DFT results

Formula	Case	Method	Remark	Quadrupole coupling C_Q of ⁶⁷Zn [MHz]
a-InGaZnO4 (cooling rate 270 K/ps)	Zn atom (bonded to 5 O; 3.30 Å from the defect) at an O vacancy holding one H (charge -1; as H on metal; the missing O was bonded to 1 In, 1 Ga and 2 Zn; nearest metals Ga at 1.9 Å, Zn at 2.1 Å, In at 2.3 Å, Ga at 2.4 Å and Zn at 2.5 Å)	HSE06 on r2SCAN geometries	such values missed their lab check; a learned potential made the glass; metals trap two of the electrons, and in HSE06 such forms are almost never as stable as charge +1	25.5